DFT results

When HgZnO2 in #166 (-2.4% equibiaxial strain in (10-10)) is calculated with DFT-HSE06 (remark: doubtful: a label or description may not fit the structure that was computed), the perpendicular strain ε⊥ along the (10-10) normal is 1.390 %. We ran DFT-HSE06 on HgZn4S2Se3 in #160 (-0.8% equibiaxial strain in (10-10)) and found that its perpendicular strain ε⊥ along the (10-10) normal is 0.714 %. When Ga5Al2P4Sb3 in #160 (-2.4% equibiaxial strain in (10-10)) is calculated with DFT-r2SCAN, the perpendicular strain ε⊥ along the (10-10) normal is 1.587 %. We ran DFT-HSE06 on 3R-YCuO2 (+2.4% equibiaxial strain in (10-10)) and found that its perpendicular strain ε⊥ along the (10-10) normal is -1.841 %. When HfTi2Cr2N5 in #160 (-3.6% equibiaxial strain in (10-10)) is calculated with DFT-r2SCAN, the perpendicular strain ε⊥ along the (10-10) normal is 2.299 %.